First-principles data

* ordered Mg0.5Cd0.5O (space group R-3m), v_Mg: HSE06 (-/2+) defect level above the top of the valence band 0.70 eV, (-/2+) defect level below the bottom of the conduction band 2.23 eV, (2-/-) defect level above the top of the valence band 0.80 eV, (2-/-) defect level below the bottom of the conduction band 2.13 eV
* Cu2Al2SeS3 (space group C2), Cu on Al's site: HSE06 (-/0) defect level above the top of the valence band 0.39 eV, (-/0) defect level below the bottom of the conduction band 2.46 eV, (2-/-) defect level above the top of the valence band 1.30 eV, (2-/-) defect level below the bottom of the conduction band 1.55 eV
* ordered Mg0.5Hg0.5SiP2 (space group I-4), Tb_Hg: HSE06 (remark: 4f levels left out) (0/+) defect level above the top of the valence band 1.99 eV, (0/+) defect level below the bottom of the conduction band 0.21 eV
* HfO2 (space group Pca21), Al_Hf–Sr_Hf pair: PBE0 (remark: the host may rearrange around Al_Hf–Sr_Hf(0); the host may rearrange around Al_Hf–Sr_Hf(-1)) (-/0) defect level above the top of the valence band 1.17 eV
* Li2In2SiSe6 (space group Cc), In_Si: HSE06 (-/+) defect level above the top of the valence band 0.73 eV, (-/+) defect level below the bottom of the conduction band 1.73 eV
* BaSi7P10 (space group P1), Si_i: r2SCAN with HSE06 band edges (remark: further charges may be stable) (+/2+) defect level above the top of the valence band 1.27 eV, (+/2+) defect level below the bottom of the conduction band 0.11 eV, (0/+) defect level above the top of the valence band 1.35 eV, (0/+) defect level below the bottom of the conduction band 0.03 eV
* diamond cubic Si (space group Fd-3m), In_Si–Cu_i pair: HSE06 (remark: at or just beyond a band edge in HSE06) (0/+) defect level above the top of the valence band -0.07 eV, (0/+) defect level below the bottom of the conduction band 1.21 eV
* 2H-SiC (space group P63mc), interstitial H: r2SCAN with HSE06 band edges (-/+) defect level above the top of the valence band 1.79 eV, (-/+) defect level below the bottom of the conduction band 1.37 eV
* orthorhombic ZnGeN2, Ge_i: HSE06 (-/0) defect level above the top of the valence band 3.14 eV, (-/0) defect level below the bottom of the conduction band 0.12 eV
* GeSi2As3 (space group C2/m), Se_As, Wyckoff position 4i (0.04, 0, 0.33): r2SCAN+rVV10 with HSE06 band edges (0/+) defect level above the top of the valence band 1.01 eV, (0/+) defect level below the bottom of the conduction band 0.24 eV, (-/0) defect level above the top of the valence band 1.13 eV, (-/0) defect level below the bottom of the conduction band 0.12 eV
* zinkosite (ZnSO4), O_i: DD-RSH-CAM (remark: By its imaginary polar vibration the perfect crystal would distort at 0 K, and these numbers are for the undistorted form) (+/2+) defect level above the top of the valence band 2.50 eV, (+/2+) defect level below the bottom of the conduction band 6.39 eV, (0/+) defect level above the top of the valence band 2.66 eV, (0/+) defect level below the bottom of the conduction band 6.23 eV, (2-/0) defect level above the top of the valence band 5.41 eV, (2-/0) defect level below the bottom of the conduction band 3.49 eV
* hexagonal GeO2, F_O–Si_Ge pair: PBE0 (remark: F_O–Si_Ge(-1) has rearranged away from the named sites) (-/+) defect level above the top of the valence band 4.85 eV
* alpha-Al2O3 (space group R-3c), Ge on Al's site next to Zn on Al's site: r²SCAN (remark: some electrons of Ge_Al–Zn_Al(-4) may be the host's own; Ge_Al–Zn_Al(-4) may not be converged) (4-/2-) defect level above the top of the valence band 7.31 eV
* RbNbO3 (space group P4mm), C_O, 2c site (0.5, 0, 0.6): DD-RSH-CAM (3+/4+) defect level above the top of the valence band 3.00 eV, (3+/4+) defect level below the bottom of the conduction band 1.61 eV, (2-/-) defect level above the top of the valence band 3.67 eV, (2-/-) defect level below the bottom of the conduction band 0.94 eV
* spinel MgSc2Se4 (space group Fd-3m), N_Se: r2SCAN with HSE06 band edges (-/0) defect level above the top of the valence band 0.06 eV, (-/0) defect level below the bottom of the conduction band 1.98 eV
* Ba(AsF6)2 (space group P1), Si_As, Wyckoff position 1a (0.9, 0.67, 0.74): DD-RSH-CAM (remark: further charges may be stable) (-/0) defect level above the top of the valence band 5.67 eV, (-/0) defect level below the bottom of the conduction band 7.39 eV